RuCuZn2 (space group Fm-3m) was studied in r2SCAN, where its total magnetic moment per atom equals 0.00 Bohr magnetons per atom.
Ge$_3$TeSe$_2$ (space group C2/m, #12) was studied in r²SCAN+rVV10, where its total magnetic moment per atom equals 0.00 Bohr magnetons per atom.
Within r2SCAN, dipotassium sulfite (space group P$\bar{3}$m1, #164) is found to have a total magnetic moment per atom of 0.00 Bohr magnetons per atom.
Ga24Si5CO48 (space group P2/m) was studied in r²SCANh, where its total magnetic moment per atom equals 0.00 Bohr magnetons per atom.